{"compound": "HfSn3S2Se6", "space_group": "Pm, no. 6", "method": "DFT-LDA", "calculated electronic gap between occupied and empty levels [eV]": 0.000}
{"compound": "Sc3InN4", "space_group": "Pm-3m, no. 221", "system": "C_N (next to 6 Sc), 12.5% C substitution", "method": "GGA-PBEsol", "calculated electronic gap between occupied and empty levels [eV]": 0.000}
{"compound": "Mn2CoAl", "space_group": "F-43m, no. 216", "system": "Zn_Mn (next to 4 Co and 4 Mn), 1 out of 16", "method": "GGA-PBEsol", "remark": "doubtful", "calculated electronic gap between occupied and empty levels [eV]": 0.000}
{"compound": "Sn5Ge11", "space_group": "Pm, no. 6", "system": "In_Sn (site 5 of 5), 1 out of 10", "method": "HSE", "calculated electronic gap between occupied and empty levels [eV]": 0.000}
{"compound": "In6N2P3As", "space_group": "P3m1", "system": "Se substituting for P (site 1 of 3), 1 in 9", "method": "HSE", "calculated electronic gap between occupied and empty levels [eV]": 0.000}
{"compound": "stannite Cu2CdSnTe4", "system": "Fe_Cu, 1 out of 8", "method": "BEEF-vdW", "calculated electronic gap between occupied and empty levels [eV]": 0.000}
{"compound": "RbVP2S7", "space_group": "C2, no. 5", "system": "Br_S (site 2 of 4), 1 out of 28", "method": "HSE", "calculated electronic gap between occupied and empty levels [eV]": 1.449, "total spin moment per cell [μ_B]": 9, "highest spin magnetic moment among all atomic sites [μ_B]": 2.538}
{"compound": "Cu3P2O8", "space_group": "R3, no. 146", "system": "H_i^0, cell size N_atoms = 26", "method": "HSE", "remark": "not the ground state", "calculated electronic gap between occupied and empty levels [eV]": 0.000, "total spin moment per cell [μ_B]": 5, "highest spin magnetic moment among all atomic sites [μ_B]": 0.756}
{"compound": "CsZn4P3", "space_group": "P4/mmm, no. 123", "system": "Al_Zn, 1 out of 16", "method": "GGA-PBEsol", "calculated electronic gap between occupied and empty levels [eV]": 0.000}
{"compound": "Ti4AlN3", "space_group": "P63/mmc, no. 194", "method": "revTPSS", "calculated electronic gap between occupied and empty levels [eV]": 0.000}
{"compound": "CdSnPAs", "space_group": "I212121, no. 24", "system": "Se_As, 1 out of 8", "method": "GGA-PBEsol", "calculated electronic gap between occupied and empty levels [eV]": 0.000}
{"compound": "rhombohedral arsenic telluride", "system": "B_Te (6-fold site), 1 out of 21", "method": "HSE06+D3(BJ)", "calculated electronic gap between occupied and empty levels [eV]": 0.000}
{"compound": "Ba3SrTa2O9", "space_group": "P63/m", "system": "N substituting for O (5-fold site), 1 in 18", "method": "HSE", "calculated electronic gap between occupied and empty levels [eV]": 2.161, "total spin moment per cell [μ_B]": 1, "highest spin magnetic moment among all atomic sites [μ_B]": 0.551}
{"compound": "Ga7P3As3Sb", "space_group": "Cm, no. 8", "system": "V_P^0 (site 2 of 3), cell size N_atoms = 42", "method": "MS-B86bl", "calculated electronic gap between occupied and empty levels [eV]": 0.000}
{"compound": "In6Se5S", "space_group": "P3m1", "system": "Cl substituting for S, 1 in 4", "method": "DFT-LDA", "calculated electronic gap between occupied and empty levels [eV]": 0.000}
{"compound": "pyrochlore manganese pyroantimonate", "system": "S_O (4-fold site), 1 out of 28", "method": "r²SCAN", "remark": "not the ground state", "calculated electronic gap between occupied and empty levels [eV]": 0.065}
{"compound": "SrV2O6 (strontium metavanadate)", "space_group": "C2/m, no. 12", "system": "Y_Sr, 1 out of 6", "method": "DD-PBE0", "remark": "doubtful: the k-mesh, or the interpolation on it, may be too coarse", "calculated electronic gap between occupied and empty levels [eV]": 0.567}
{"compound": "Ga6Al2P5As3", "space_group": "Pm, no. 6", "system": "P_i^0, cell size N_atoms = 32", "method": "GGA-PBEsol", "calculated electronic gap between occupied and empty levels [eV]": 0.000}
{"compound": "enargite-type copper selenophosphate", "system": "Mn_Cu (site 2 of 2), 1 out of 12", "method": "SOGGA11", "remark": "doubtful: the moment doesn't fit the electron count, so bands are partly filled on this k-mesh", "calculated electronic gap between occupied and empty levels [eV]": 0.000}
{"compound": "ScSeS", "space_group": "C2/m, no. 12", "system": "Sc_Se^0, cell size N_atoms = 36", "method": "HSE", "calculated electronic gap between occupied and empty levels [eV]": 0.000}
{"compound": "SnGe2C", "space_group": "P-6m2, no. 187", "system": "V_C^0, cell size N_atoms = 32", "method": "HSE", "calculated electronic gap between occupied and empty levels [eV]": 0.000}
{"compound": "CsNbP2O8", "space_group": "C2/m, no. 12", "system": "N_O (site 1 of 3), 1 out of 24", "method": "DSH", "calculated electronic gap between occupied and empty levels [eV]": 4.293, "total spin moment per cell [μ_B]": 1, "highest spin magnetic moment among all atomic sites [μ_B]": 0.574}
{"compound": "Li7TaO6", "space_group": "R3, no. 146", "system": "Si_Li (site 3 of 3), 3.57% Si substitution", "method": "DD-r2SCANH", "calculated electronic gap between occupied and empty levels [eV]": 3.447, "total spin moment per cell [μ_B]": 1}
{"compound": "InMn2GaO6", "space_group": "R3, no. 146", "method": "TASK", "calculated electronic gap between occupied and empty levels [eV]": 0.485}
{"compound": "RaHfO3", "space_group": "Pm-3m, no. 221", "system": "O_i^0, cell size N_atoms = 35", "method": "RS-DDH", "calculated electronic gap between occupied and empty levels [eV]": 3.407, "total spin moment per cell [μ_B]": 2, "highest spin magnetic moment among all atomic sites [μ_B]": 1.152}
{"compound": "Pb3SnS4", "space_group": "R-3m", "system": "neutral Sn interstitial, 32-atom cell", "method": "GGA-PBEsol", "calculated electronic gap between occupied and empty levels [eV]": 0.000}
{"compound": "In5Al3As2Sb6", "space_group": "Pm", "system": "Te substituting for Sb (site 1 of 6), 1 in 12", "method": "GGA-PBEsol", "calculated electronic gap between occupied and empty levels [eV]": 0.000}
{"compound": "Ga6AlAs4Sb3", "space_group": "Cm", "method": "GGA-PBEsol", "calculated electronic gap between occupied and empty levels [eV]": 0.000}
{"compound": "rock-salt SrO", "space_group": "Fm-3m", "system": "Hf substituting for Sr, 1 in 16", "method": "DD-PBE0", "remark": "doubtful: the moment doesn't fit the electron count, so bands are partly filled on this k-mesh", "calculated electronic gap between occupied and empty levels [eV]": 0.000, "total spin moment per cell [μ_B]": 1, "highest spin magnetic moment among all atomic sites [μ_B]": 0.053}
{"compound": "Cd5HgSeTe5", "space_group": "P3m1, no. 156", "method": "GGA-PBEsol", "calculated electronic gap between occupied and empty levels [eV]": 0.071}
{"compound": "Cd4Hg3Se3Te4", "space_group": "Cm, no. 8", "system": "V_Te^0 (site 3 of 4), cell size N_atoms = 42", "method": "GGA-PBEsol", "remark": "doubtful: it relaxed to a cell whose proportions differ from the given one's by over 8%", "calculated electronic gap between occupied and empty levels [eV]": 0.000}
{"compound": "FeCl4 (iron tetrachloride)", "space_group": "Cmmm, no. 65", "system": "Fe_i^0, cell size N_atoms = 30", "method": "r2SCAN+rVV10", "remark": "doubtful: the moment doesn't fit the electron count, so bands are partly filled on this k-mesh", "calculated electronic gap between occupied and empty levels [eV]": 0.000}